Simulation summary

With PBE+D3(BJ), we obtain for trigonal Al4AsN3 (space group P3m1) (using the Al4N3P cell parameters) (remark: doubtful: a control may not isolate what it is meant to, or may not be quite as described) a N(E) within ~0.4 eV of EF of 0.157 states/eV per atom.
With DFT (r2SCAN), we obtain for monoclinic NbSi8W3 (space group P2/m) a N(E) within ~0.4 eV of EF of 0.216 states/eV per atom.
Calculations on monoclinic Co4MnP4W3 (space group Pm) with RPBE yield a N(E) within ~0.4 eV of EF of 0.703 states/eV per atom, a spin polarization near EF of -1.29 % and a maximum local spin moment of 2.781 Bohr magnetons.
Calculations on monoclinic CHf2N (space group C2/m) (chemically ordered, C2/m) with DFT (r2SCAN) yield a N(E) within ~0.4 eV of EF of 0.270 states/eV per atom.
With DFT (r2SCAN), we obtain for monoclinic Hf2SSeTe6W2 (space group Pm) a N(E) within ~0.4 eV of EF of 0.305 states/eV per atom.
In the lab, MnPdSb (half-Heusler, F-43m) shows an ordered moment of 3.95 μB (for Mn, spin moment only, XMCD sum rules). With DFT-LDA, we obtain for half-Heusler MnPdSb (space group F-43m) (FM ordering) a N(E) within ~0.4 eV of EF of 0.281 states/eV per atom, a spin polarization near EF of 61.45 % and a maximum local spin moment of 3.640 Bohr magnetons.
Calculations on TaMo2ReS8 (space group P2/m) with DFT (r2SCAN) yield a N(E) within ~0.4 eV of EF of 0.564 states/eV per atom.
With revTPSS, we obtain for MnP-type NiSi (space group Pnma) a N(E) within ~0.4 eV of EF of 0.283 states/eV per atom.
Calculations on tetragonal HgO4Sn2Zn (space group P4/nmm) with r²SCAN+D3(BJ) yield a N(E) within ~0.4 eV of EF of 0.193 states/eV per atom.
With DFT (PBEsol), we obtain for monoclinic AuFeO2 (space group C2/m) a N(E) within ~0.4 eV of EF of 0.736 states/eV per atom and a maximum local spin moment of 3.334 Bohr magnetons.
With DFT (PBE), we obtain for trigonal Se4TiZr (space group P-3m1) (using the ZrSnSe4 cell parameters) (remark: doubtful) a N(E) within ~0.4 eV of EF of 0.253 states/eV per atom.
With PBEsol+D3, we obtain for monoclinic Ag3Cu3Sn2 (space group Pm) (uniaxial [001] strain of -1.6%) a N(E) within ~0.4 eV of EF of 0.263 states/eV per atom.
With DFT-LDA, we obtain for rhombohedral N7TiZr6 (space group R-3m) ((0001)-plane biaxial strain: +1.5%, cell clamped out of plane) a N(E) within ~0.4 eV of EF of 0.347 states/eV per atom and a mean biaxial stress (tension positive) of 9.115 GPa.
With DFT (PBEsol), we obtain for trigonal C6Si5Ta (space group P3m1) a N(E) within ~0.4 eV of EF of 0.154 states/eV per atom.
Calculations on monoclinic O7P2V (space group P2_1/c) (-0.8% equibiaxial strain in (001)) with DFT (PBEsol) (remark: doubtful) yield a N(E) within ~0.4 eV of EF of 0.306 states/eV per atom and a spin polarization near EF of 99.61 %.
Calculations on monoclinic Co7CuTa4 (space group C2/m) with AM05 yield a N(E) within ~0.4 eV of EF of 1.335 states/eV per atom.